compound & space group & system & theory & remark & net magnetic moment μ [Bohr magnetons per atom] \\
\hline
In$_2$MnZr$_2$S$_6$ & C2/m, No. 12 & - & DFT (PBEsol) & not the ground state & 0.45 \\
FeCoNi3 & R3m & (11-20) surface, 6.1 Å film & r2SCAN meta-GGA & - & 1.45 \\
BaMo$_2$F$_8$(010) & Immm, No. 71 & 4.2 Å thick layer & WC & not the ground state & 0.55 \\
VTeSe$_4$ & C2/m, No. 12 & 2D sheet, 4-layer & DFT-LDA & - & 0.17 \\
UNi2As2 & P4/nmm & - & r2SCAN meta-GGA & - & 0.49 \\
Ti$_4$SnTe$_8$(001) & F$\bar{4}$3m, No. 216 & 16.9 Å thick layer & DFT (PBEsol) & - & 0.15 \\
Hf2Co4Ga3 & C2/m & (001) surface, 7.8 Å film & DFT (PBEsol) & - & 0.00 \\
YZnFeO6 & P312 & - & r2SCAN meta-GGA & doubtful & 0.30 \\
MgV4S8 & F-43m & - & HSE06 hybrid DFT & - & 0.46 \\
Fe$_2$NiTe$_2$ & Ibam, No. 72 & 2D sheet, 1 monolayer & HSE06+D3(BJ) & - & 1.56 \\
Ir5Co4 & I4/mmm & - & optB88-vdW & not the ground state & 0.64 \\
CoCu$_3$Al(110) & I4mm, No. 107 & 5.6 Å thick layer & r2SCAN meta-GGA & - & 0.41 \\
ZrNbMn2 & Fm-3m & (110) surface, 6.5 Å film & MS-PBEl & - & 0.84 \\
CTa2 & - & (11-20) film, about 8 Å thick, with Cr for the outermost Ta & DFT (PBEsol) & - & 0.40 \\
RuCoNi2 & P-6m2 & (11-20) surface, 6.4 Å film & DFT (PBEsol) & - & 0.80 \\
Fe$_2$CoPdNi$_2$ & - & thin (100)-oriented layer, thickness: approx. 11 Å, indexing: ordered cell, substitution: Mn for outermost Ni & DFT (PBEsol) & - & 1.85 \\
Pt$_3$Ni$_2$Al(010) & Cmmm, No. 65 & 5.8 Å thick layer & HSE06 hybrid DFT & doubtful: the cells may be in different spin or electronic states, so their differences needn't come from the stated change & 0.48 \\
CrRu$_2$(001) & C2/m, No. 12 & 6.0 Å thick layer & BEEF-vdW & doubtful & 0.44 \\
CaMgCo3O8 & Cm & - & N12 & - & 0.23 \\
FeTlO₃ & R3̄ & - & DFT-LDA & not the ground state & 0.48 \\
MgVO$_3$ & Cmcm, No. 63 & - & HSE12s & - & 0.20 \\
CrAl$_{12}$ & - & thin (001)-oriented layer, film thickness ~8 Å & HSE06 hybrid DFT & - & 0.15 \\
CoNiCuAl$_3$(110) & P4mm, No. 99 & 4.1 Å thick layer & PBEsol+SOC & - & 0.08 \\
Co7Ni2 & P-31m & - & r2SCAN meta-GGA & - & 1.57 \\